Crystal  Space group  Method  Result
TaW5Mo2  I4/mmm  PET-OMat-S (machine-learned potential)  elastic stiffness constant C44 102.9 GPa; isotropic Poisson ratio (VRH) 0.311; longitudinal acoustic velocity (polycrystalline average) 5.089 km/s; polycrystalline shear wave velocity 2.663 km/s; Debye temperature derived from elastic moduli 349.9 K
LaNi2In  R-3m  SevenNet-l3i5 (machine-learned potential)  elastic stiffness constant C44 24.14 GPa; isotropic Poisson ratio (VRH) 0.349; longitudinal acoustic velocity (polycrystalline average) 3.935 km/s; polycrystalline shear wave velocity 1.893 km/s; Debye temperature derived from elastic moduli 233.2 K
InPbSb2  R-3m  PET-OMat-S (machine-learned potential)  elastic stiffness constant C44 25.52 GPa; isotropic Poisson ratio (VRH) 0.372; longitudinal acoustic velocity (polycrystalline average) 3.053 km/s; polycrystalline shear wave velocity 1.379 km/s; Debye temperature derived from elastic moduli 147.8 K
Pb6ZnSe7  I4/mmm  SevenNet-0 (machine-learned potential)  elastic stiffness constant C44 7.77 GPa; isotropic Poisson ratio (VRH) 0.292; longitudinal acoustic velocity (polycrystalline average) 2.727 km/s; polycrystalline shear wave velocity 1.478 km/s; Debye temperature derived from elastic moduli 159.7 K
Au2PdZn  P4/mmm  MACE-MPA-0 (machine-learned potential)  elastic stiffness constant C44 58.84 GPa; isotropic Poisson ratio (VRH) 0.411; longitudinal acoustic velocity (polycrystalline average) 3.334 km/s; polycrystalline shear wave velocity 1.293 km/s; Debye temperature derived from elastic moduli 172.0 K
Al2GaAs3  R3  GFN1-xTB (tight binding)  elastic stiffness constant C44 23.53 GPa; isotropic Poisson ratio (VRH) 0.301; theoretical Vickers hardness (Hv, empirical model) 4.392 GPa; longitudinal acoustic velocity (polycrystalline average) 4.870 km/s; polycrystalline shear wave velocity 2.600 km/s; Debye temperature derived from elastic moduli 306.7 K
LiAgS  F-43m  HSE  elastic stiffness constant C44 19.80 GPa; isotropic Poisson ratio (VRH) 0.333; longitudinal acoustic velocity (polycrystalline average) 4.224 km/s; polycrystalline shear wave velocity 2.116 km/s; Debye temperature derived from elastic moduli 270.1 K
SrCdSSe  R3m  PET-OMat-S+D3(BJ) (machine-learned potential)  elastic stiffness constant C44 25.64 GPa; isotropic Poisson ratio (VRH) 0.330; longitudinal acoustic velocity (polycrystalline average) 4.100 km/s; polycrystalline shear wave velocity 2.067 km/s; Debye temperature derived from elastic moduli 237.1 K
MgHgS2  R-3m  N12  elastic stiffness constant C44 -1.80 GPa
ordered GaP0.8Sb0.2  I-4m2  GFN1-xTB (tight binding)  elastic stiffness constant C44 39.71 GPa; isotropic Poisson ratio (VRH) 0.286; theoretical Vickers hardness (Hv, empirical model) 4.991 GPa; longitudinal acoustic velocity (polycrystalline average) 5.148 km/s; polycrystalline shear wave velocity 2.817 km/s; Debye temperature derived from elastic moduli 325.6 K
B2Ga4As3Sb3  P3m1  GGA-PBEsol  elastic stiffness constant C44 36.44 GPa; isotropic Poisson ratio (VRH) 0.293; theoretical Vickers hardness (Hv, empirical model) 4.869 GPa; longitudinal acoustic velocity (polycrystalline average) 4.469 km/s; polycrystalline shear wave velocity 2.420 km/s; Debye temperature derived from elastic moduli 285.3 K
ordered Ga0.8Al0.2Sb0.8As0.2  I-4m2  MACE-MPA-0 (machine-learned potential)  elastic stiffness constant C44 36.68 GPa; isotropic Poisson ratio (VRH) 0.280; theoretical Vickers hardness (Hv, empirical model) 3.967 GPa; longitudinal acoustic velocity (polycrystalline average) 4.130 km/s; polycrystalline shear wave velocity 2.283 km/s; Debye temperature derived from elastic moduli 247.7 K
CaGaP  P4/nmm  SevenNet-l3i5 (machine-learned potential)  elastic stiffness constant C44 13.82 GPa; isotropic Poisson ratio (VRH) 0.263; longitudinal acoustic velocity (polycrystalline average) 4.547 km/s; polycrystalline shear wave velocity 2.578 km/s; Debye temperature derived from elastic moduli 299.6 K
Y2CuGa  Fm-3m  GGA-PBEsol  elastic stiffness constant C44 43.51 GPa; isotropic Poisson ratio (VRH) 0.290; longitudinal acoustic velocity (polycrystalline average) 4.514 km/s; polycrystalline shear wave velocity 2.454 km/s; Debye temperature derived from elastic moduli 294.2 K
PdAl2  Fm-3m  r²SCAN  elastic stiffness constant C44 43.07 GPa; isotropic Poisson ratio (VRH) 0.357; longitudinal acoustic velocity (polycrystalline average) 5.772 km/s; polycrystalline shear wave velocity 2.724 km/s; Debye temperature derived from elastic moduli 354.0 K
CaMgS2  R-3m  PET-OMAD-S (machine-learned potential)  elastic stiffness constant C44 45.64 GPa; isotropic Poisson ratio (VRH) 0.245; longitudinal acoustic velocity (polycrystalline average) 6.740 km/s; polycrystalline shear wave velocity 3.918 km/s; Debye temperature derived from elastic moduli 479.0 K
NaAlSe2  R-3m  PET-OMat-S (machine-learned potential)  elastic stiffness constant C44 22.66 GPa; isotropic Poisson ratio (VRH) 0.240; longitudinal acoustic velocity (polycrystalline average) 4.595 km/s; polycrystalline shear wave velocity 2.688 km/s; Debye temperature derived from elastic moduli 318.7 K
Hg3SSe2  P31m  Stillinger-Weber (force field)  elastic stiffness constant C44 18.46 GPa; isotropic Poisson ratio (VRH) 0.339; longitudinal acoustic velocity (polycrystalline average) 3.221 km/s; polycrystalline shear wave velocity 1.590 km/s; Debye temperature derived from elastic moduli 176.9 K
GaAl2PSb2  P3m1  GGA-PBEsol  elastic stiffness constant C44 27.97 GPa; isotropic Poisson ratio (VRH) 0.281; theoretical Vickers hardness (Hv, empirical model) 4.526 GPa; longitudinal acoustic velocity (polycrystalline average) 4.835 km/s; polycrystalline shear wave velocity 2.669 km/s; Debye temperature derived from elastic moduli 298.1 K
Ta4Mo5  P-3m1  EAM (force field)  elastic stiffness constant C44 87.81 GPa; isotropic Poisson ratio (VRH) 0.319; longitudinal acoustic velocity (polycrystalline average) 5.114 km/s; polycrystalline shear wave velocity 2.635 km/s; Debye temperature derived from elastic moduli 344.4 K
In3Ga2As4Bi  R3m  PET-OMAD-S (machine-learned potential)  elastic stiffness constant C44 18.90 GPa; isotropic Poisson ratio (VRH) 0.320; longitudinal acoustic velocity (polycrystalline average) 3.596 km/s; polycrystalline shear wave velocity 1.849 km/s; Debye temperature derived from elastic moduli 203.8 K
Hf3IrAl3Si2  P-62m  MACE-MPA-0 (machine-learned potential)  elastic stiffness constant C44 110.0 GPa; isotropic Poisson ratio (VRH) 0.283; longitudinal acoustic velocity (polycrystalline average) 5.196 km/s; polycrystalline shear wave velocity 2.858 km/s; Debye temperature derived from elastic moduli 370.5 K
Hf2WS3Se3  P3m1  r²SCAN+rVV10  elastic stiffness constant C44 14.22 GPa; isotropic Poisson ratio (VRH) 0.207
RaCd2P2  P-3m1  PET-MAD-S 1.6 (machine-learned potential)  elastic stiffness constant C44 17.30 GPa; isotropic Poisson ratio (VRH) 0.289; longitudinal acoustic velocity (polycrystalline average) 3.617 km/s; polycrystalline shear wave velocity 1.971 km/s; Debye temperature derived from elastic moduli 217.8 K
RhPt3  P4/mmm  PET-OMAD-S (machine-learned potential)  elastic stiffness constant C44 97.16 GPa; isotropic Poisson ratio (VRH) 0.360; longitudinal acoustic velocity (polycrystalline average) 4.423 km/s; polycrystalline shear wave velocity 2.070 km/s; Debye temperature derived from elastic moduli 283.8 K
ordered In0.4Ga0.6Sb0.6As0.4  R3m  GGA-PBEsol  elastic stiffness constant C44 24.51 GPa; isotropic Poisson ratio (VRH) 0.280; theoretical Vickers hardness (Hv, empirical model) 4.034 GPa; longitudinal acoustic velocity (polycrystalline average) 3.964 km/s; polycrystalline shear wave velocity 2.191 km/s; Debye temperature derived from elastic moduli 238.1 K
Zr2Ni2AlSb  I-42d  PET-OMat-S (machine-learned potential)  elastic stiffness constant C44 62.44 GPa; highest zone-center phonon frequency of the computed cell 309.6 cm^-1; isotropic Poisson ratio (VRH) 0.253; longitudinal acoustic velocity (polycrystalline average) 5.687 km/s; polycrystalline shear wave velocity 3.269 km/s; Debye temperature derived from elastic moduli 409.5 K
BaCuZnAl  R3m  PET-MAD-S 1.6 (machine-learned potential)  elastic stiffness constant C44 13.55 GPa; isotropic Poisson ratio (VRH) 0.287; longitudinal acoustic velocity (polycrystalline average) 3.999 km/s; polycrystalline shear wave velocity 2.186 km/s; Debye temperature derived from elastic moduli 250.6 K
Zr2AlSb3  P-4m2  PET-MAD-S 1.6 (machine-learned potential)  elastic stiffness constant C44 44.09 GPa; isotropic Poisson ratio (VRH) 0.248; longitudinal acoustic velocity (polycrystalline average) 4.684 km/s; polycrystalline shear wave velocity 2.710 km/s; Debye temperature derived from elastic moduli 315.7 K
In2WO6  P-31m  SevenNet-0+D3(BJ) (machine-learned potential)  elastic stiffness constant C44 107.4 GPa; highest zone-center phonon frequency of the computed cell 812.9 cm^-1; isotropic Poisson ratio (VRH) 0.314; longitudinal acoustic velocity (polycrystalline average) 6.245 km/s; polycrystalline shear wave velocity 3.251 km/s; Debye temperature derived from elastic moduli 471.3 K
TiAgZnSn  P4mm  GGA-PBEsol  elastic stiffness constant C44 -8.27 GPa; unscreened plasma energy averaged over polarisation directions 3.625 eV; unscreened plasma energy in the basal plane 4.156 eV; ωp ∥ c 2.207 eV; ⟨ρλ⟩ (orientational average) 15.72 10⁻¹⁶ Ω m²; basal-plane ρλ 12.51 10⁻¹⁶ Ω m²
ordered Mo0.5W0.5SiC2  P3m1  PET-OMAD-S (machine-learned potential)  elastic stiffness constant C44 61.89 GPa; isotropic Poisson ratio (VRH) 0.331; longitudinal acoustic velocity (polycrystalline average) 7.012 km/s; polycrystalline shear wave velocity 3.525 km/s; Debye temperature derived from elastic moduli 522.1 K